Task: estimate the DFT (r2SCAN) result for Cr2IrB2 (Pnnm).
Answer: field gradient Vzz (Ir) 14.9 ×10²¹ V/m², field gradient's asymmetry (Ir) 0.39, quadrupole coupling size (Ir) 293 MHz and highest NQR line (Ir) 150 MHz

Q: What does r2SCAN+SOC give for Zr2MnZn (P4/mmm)?
A: The magnetic anisotropy constant is -0.45 MJ/m³ and the magnetic anisotropy energy is -0.21 meV per magnetic atom.

Q: What does DFT (r2SCAN) give for ZnIrTeO6 (No. 163)?
A: The sizes of spin moments (with spin-orbit coupling, Ir) is 0.22 μB.

Task: estimate the DFT (r2SCAN) result for the 193Ir Mössbauer spectrum of LaIrB (No. 64).
Answer: quadrupole splitting (Ir) 7.55 mm/s, field gradient Vzz (Ir) 42.6 ×10²¹ V/m² and field gradient's asymmetry (Ir) 0.98

Q: What does DFT (r2SCAN) give for CaVOS2 (No. 12)?
A: The rms Fermi velocity is 2.58 ×10⁵ m/s, the resistivity times mean free path is 113 ×10⁻¹⁶ Ω m² and the lowest plasma frequency is 0.74 eV.

Task: estimate the r2SCAN+SOC result for NbSeCl3 (No. 13) (remark: The undoped crystal's own electrons and holes change the coefficient by 10 μV/K or more up to 10¹⁹ per cm³ at 900 K, and the second set's often at heavier doping and lower temperature too. Those values hang on the gap, and on giving electrons and holes the same relaxation time. r2SCAN usually makes a gap too narrow. HSE06 gives these bands a gap of 1.81 eV).
Answer: undoped Seebeck coefficient (600 K) -91 μV/K and undoped Seebeck coefficient (900 K) -86 μV/K

Q: What does DFT (r2SCAN) give for Ca2FeIr3Ga4 (P-4m2)?
A: The field gradient Vzz (Fe) is -0.05 ×10²¹ V/m².

Q: What does DFT (r2SCAN) give for Ti3Fe2Zn3 (No. 189)?
A: The mean spins by Hirshfeld partitioning (Fe) is 1.69 μB.

Task: estimate the DFT (r2SCAN) result for the 197Au Mössbauer spectrum of Sc2AgAu2 (P4/mbm).
Answer: quadrupole splitting (Au) 2.26 mm/s, field gradient Vzz (Au) 20.5 ×10²¹ V/m² and field gradient's asymmetry (Au) 0.49

Q: What does r2SCAN+SOC give for holes in BiSb3Te3S3 (No. 8) (remark: The undoped crystal's own electrons and holes change the coefficient by 10 μV/K or more up to 10¹⁸ per cm³ at 300 K, up to 10¹⁹ at 600 K and up to 10¹⁹ at 900 K, and the second set's often at heavier doping and lower temperature too. Those values hang on the gap, and on giving electrons and holes the same relaxation time. r2SCAN usually makes a gap too narrow. HSE06 gives these bands a gap of 0.27 eV)?
A: The Seebeck coefficient at 900 K (doping 1e+18 per cm³) is 1 μV/K and the Seebeck coefficient at 900 K (doping 1e+21 per cm³) is 100 μV/K.

Task: estimate the r2SCAN+rVV10 result for a film of Fd-3m LaPt2 (111) on I4/mcm Mo5Si3 (101) (remark: the work of separation and contact potential missed their lab checks).
Answer: work of separation 2.95 J/m² and contact potential -1.39 eV

Task: estimate the r2SCAN+SOC result for RbLuMnS3 (No. 63).
Answer: orbital moments (spins along c, Mn) 0.005 μB and orbital moments (spins along [0.19 1 0], Mn) 0.010 μB

Task: estimate the DFT (r2SCAN) result for MgZn2O3 (No. 9).
Answer: rms displacement at 298 K (O, a) 0.082 Å, rms displacement at 298 K (O, b) 0.081 Å and rms displacement at 298 K (O, c) 0.082 Å

Q: What does DFT (r2SCAN) give for non-crystalline Cu7Mo3 (remark: a learned potential made the glass)?
A: The Young's modulus is 97.163 GPa.

Q: What does DFT (r2SCAN) give for MgHfAuIn (No. 99)?
A: The field gradient Vzz (Au) is 1.34 ×10²¹ V/m², the field gradient's asymmetry (Au) is 0.00, the quadrupole coupling size (Au) is 17.7 MHz and the highest NQR line (Au) is 8.83 MHz.

Task: estimate the DFT (r2SCAN) result for the 197Au Mössbauer spectrum of Hf2Pt3Au3 (No. 155).
Answer: quadrupole splitting (Au) -3.01 mm/s, field gradient Vzz (Au) -26.2 ×10²¹ V/m² and field gradient's asymmetry (Au) 0.73